In11.1Zn9.3Sn8.3W7.2O64.1 glass by r2SCAN+rVV10 (remark: a learned potential made the glass) => density 6.600 g/cm³, E-modulus 94.6 GPa, ⟨CN_cation⟩ 5.30, bond length (mean) 2.035 Å, formation energy -1.87 eV atom⁻¹
amorphous Si50B36Al7P7 oxide by r2SCAN with HSE06's shift (remark: a learned potential made the glass) => theoretical Tauc gap 7.70 eV, refractive index at 633 nm 1.483
amorphous Zn50W20Ge16Ga14 oxide by r2SCAN with HSE06's shift (remark: a learned potential made the glass) => theoretical Tauc gap 4.10 eV, refractive index at 633 nm 1.935
Si25.2Al7Y2.8O65 glass by a learned potential => density 2.494 g/cm³, number density of atoms 68.75 atoms/nm³, ⟨CN_cation⟩ 4.209